DFT results

## V-Mo-Fe compound V2MoFe (Fm-3m), (111) slab, half a plane of Fe termination above V
r2SCAN results
outward relaxation of surface Fe atoms relative to the slab center: -0.26 Å

## defect chalcopyrite zinc gallium selenide (I-4), (100) slab, half a plane of Se termination above ZnGa2
r2SCAN results
outward relaxation of surface Se atoms relative to the slab center: 0.10 Å